Formula	Space group	System	Theory	Result
LiZrSe2	-	thin film exposing the (11-20) face, thickness ≈ 11 Å, Te substituted for the outermost Se	PBEsol	mean nearest-neighbour (NN) spacing 2.621 angstrom; thickness d from the bottommost to the topmost atom 10.11 angstrom; substituent–host NN distance in the slab 2.737 angstrom
ordered MgS0.5Te0.5(11-20) surface	R3m	6.4 Å thick film	HSE06	mean nearest-neighbour (NN) spacing 2.480 angstrom; extent of the slab's atomic coordinates along the surface normal 4.920 angstrom; smallest interatomic separation 2.359 angstrom
IrRh2Zn(100) surface	I4/mmm	7.6 Å thick film	r2SCAN	mean nearest-neighbour (NN) spacing 2.597 angstrom; extent of the slab's atomic coordinates along the surface normal 5.774 angstrom; smallest interatomic separation 2.555 angstrom
Pt3Ni	-	thin film exposing the (100) face, thickness ≈ 8 Å, Co substituted for the outermost Ni	PBEsol	mean nearest-neighbour (NN) spacing 2.629 angstrom; thickness d from the bottommost to the topmost atom 5.714 angstrom; substituent–host NN distance in the slab 2.578 angstrom